First-principles data

According to r²SCAN, Sr4GeTe2 (I-42d) has a r2SCAN electronic dielectric constant of 8.96. At the r²SCAN level, Mg2Sr2Li2SiTe3 (P-3m1) shows a r2SCAN electronic dielectric constant of 6.92. At the r²SCAN level, HfZrO4 (P21) shows a r2SCAN electronic dielectric constant of 4.87. According to r²SCAN, Al5Si4C4N5 (P3m1) has a r2SCAN electronic dielectric constant of 5.27.